Simulation summary

r2SCAN meta-GGA predicts that an O atom (bonded to 1 In, 1 Ga and 2 Zn; 3.11 Å from the defect) at interstitial H (charge -1; as H on metal; nearest metals Zn at 1.6 Å, In at 2.1 Å, Zn at 2.1 Å, Ga at 3.0 Å and In at 3.2 Å) in a-InGaZnO4 at a low density of 4.75 g/cm³ (remark: not checked against measurements; a learned potential made the glass; usually not the lowest form at this charge; without the cell's charged background, about 0.2 eV higher per unit of positive charge; with the core hole its sign may differ) has an initial-state chemical shift of the O 1s binding energy from its mean in the defect-free film of -0.41 eV and a ΔE_B(O 1s, initial state) with respect to the same site in the defect-free cell of 0.07 eV.